[r2SCAN+rVV10] OsBrCl3 in P2_1/c: field gradient Vzz (Os) = -6.19 ×10²¹ V/m², field gradient's asymmetry (Os) = 0.86, quadrupole coupling size (Os) = 129 MHz, highest NQR line (Os) = 72.0 MHz
[DFT (r2SCAN)] NiRu2Pt in Pmma: field gradient Vzz (Pt) = 3.67 ×10²¹ V/m², field gradient's asymmetry (Pt) = 0.05
[DFT (r2SCAN)] NbCoNiPt in Pmmm: field gradient Vzz (Pt) = 3.38 ×10²¹ V/m², field gradient's asymmetry (Pt) = 0.01
[DFT (r2SCAN)] PtNi2Ti3 in P2/m: field gradient Vzz (Pt) = -7.56 ×10²¹ V/m², field gradient's asymmetry (Pt) = 0.87
[DFT (r2SCAN)] Mn3Ir in P63/mmc: field gradient Vzz (Ir) = 7.25 ×10²¹ V/m², field gradient's asymmetry (Ir) = 0.80
[DFT (r2SCAN)] AgIr2Sc4 in R-3m: field gradient Vzz (Ir) = 3.99 ×10²¹ V/m², field gradient's asymmetry (Ir) = 0.00, quadrupole coupling size (Ir) = 78.7 MHz, highest NQR line (Ir) = 39.3 MHz
[r2SCAN+rVV10] Cs2RbHg2Br7 in I4/mmm: field gradient Vzz (Hg) = -5.32 ×10²¹ V/m², field gradient's asymmetry (Hg) = 0.00, quadrupole coupling size (Hg) = 49.8 MHz, highest NQR line (Hg) = 24.9 MHz
[r2SCAN+U] Fe4MnCuO8 in F-43m: field gradient Vzz (Cu) = 22.9 ×10²¹ V/m², field gradient's asymmetry (Cu) = 0.00, quadrupole coupling size (Cu) = 122 MHz, highest NQR line (Cu) = 60.9 MHz, field gradient Vzz (Mn) = 0.20 ×10²¹ V/m², field gradient's asymmetry (Mn) = 0.00
[DFT (r2SCAN)] PtNi3 in Pmm2: field gradient Vzz (Pt) = -8.88 ×10²¹ V/m², field gradient's asymmetry (Pt) = 0.16
[DFT (r2SCAN)] IrAgAc2O8 in P-1: field gradient Vzz (Ag) = -5.61 ×10²¹ V/m², field gradient's asymmetry (Ag) = 0.18, field gradient Vzz (Ir) = 16.1 ×10²¹ V/m², field gradient's asymmetry (Ir) = 0.59
[DFT (r2SCAN)] Pt2PdSc in P4/mmm: field gradient Vzz (Pt) = -10.4 ×10²¹ V/m², field gradient's asymmetry (Pt) = 0.28
[DFT (r2SCAN)] PdIr2Mg6 in P-3m1: field gradient Vzz (Ir) = -3.62 ×10²¹ V/m², field gradient's asymmetry (Ir) = 0.00, quadrupole coupling size (Ir) = 71.5 MHz, highest NQR line (Ir) = 35.7 MHz
[DFT (r2SCAN)] GaAuHf in P-6m2: field gradient Vzz (Au) = 5.07 ×10²¹ V/m², field gradient's asymmetry (Au) = 0.00, quadrupole coupling size (Au) = 67.1 MHz, highest NQR line (Au) = 33.5 MHz
[r2SCAN+rVV10] SnIrSe3 in P21/m: field gradient Vzz (Ir) = 8.44 ×10²¹ V/m², field gradient's asymmetry (Ir) = 0.45, quadrupole coupling size (Ir) = 166 MHz, highest NQR line (Ir) = 86.0 MHz
[DFT (r2SCAN)] Ga3IrBa in P-1: field gradient Vzz (Ba) = -7.93 ×10²¹ V/m², field gradient Vzz (Ir) = 16.2 ×10²¹ V/m², field gradient's asymmetry (Ir) = 0.29
[DFT (r2SCAN)] Ga2Au2CaBa in P-3m1: field gradient Vzz (Au) = 24.7 ×10²¹ V/m², field gradient's asymmetry (Au) = 0.00, quadrupole coupling size (Au) = 327 MHz, highest NQR line (Au) = 163 MHz